Calculated properties

With mTASK, we obtain for tetragonal BeHgSi2As4 in I-4 an effective mass of electrons of 0.31 mₑ. With DFT-PBEsol, we obtain for Pb2Te3 in C2/c an effective mass of electrons of 0.22 mₑ. With DFT-PBEsol, we obtain for triclinic Ba8Sn3GeP8 in P1 an effective mass of electrons of 0.47 mₑ. With rVV10, we obtain for triclinic C12H12N2Te2 in P-1 (at 3 gigapascals) (remark: doubtful: the cell isn't fully relaxed) an effective mass of electrons of 0.74 mₑ.